We ran DFT-r2SCAN on Va_Ti× (5-fold site) in Ti5P3 (space group P63/mcm, no. 193) (supercell size: 32 atoms) and found that its near-Fermi-level density of states (DOS, window half-width ≈ 0.4 eV) is 0.697 states/eV per atom.
We ran SevenNet-l3i5 (machine-learned potential) on Fe_Ir (4-fold site) in Mg2Ir5AlB2 (space group P4/mbm, no. 127) (site fraction 1/20) and found that its substitution energy E_sub is 0.5 eV.
We ran DFT-PBEsol on CsKAl2Te4 (space group C2, no. 5) and found that its ΔHf is -0.8 eV atom⁻¹.
When Ba substituting for Rb in Rb2VF4 (space group I4/mmm) (1 in 8) is calculated with r²SCAN+rVV10 (remark: doubtful), the net spin magnetization integrated over the cell is 0.013 μB and the maximum site-projected spin moment is 2.413 μB.
When LaB8 (space group P6/mmm, no. 191) is calculated with optPBE-vdW, the ΔHf is 0.5 eV atom⁻¹.
When Pb_Te× (site 3 of 4) in Pb5SnS2Te4 (space group Pm, no. 6) (supercell size: 24 atoms) is calculated with optB88-vdW (remark: doubtful: the moment doesn't fit the electron count, so bands are partly filled on this k-mesh), the net spin magnetization integrated over the cell is 1.281 μB and the maximum site-projected spin moment is 0.364 μB.
When Nb_Se in NiSeO4 (nickel selenate) (space group Cmcm, no. 63) (site fraction 1/6) is calculated with DFT-PBEsol, the net spin magnetization integrated over the cell is 11.07 μB and the maximum site-projected spin moment is 1.521 μB.
When Ga substituting for Sn in Ca2SnO4 (space group Pbam) (1 in 8) is calculated with r²SCANh, the calculated largest Eg near the Fermi energy is 3.844 eV, the net spin magnetization integrated over the cell is 1 μB and the maximum site-projected spin moment is 0.132 μB. Experiment gives undoped Ca2SnO4 (Pbam) a band gap of 5.05 eV.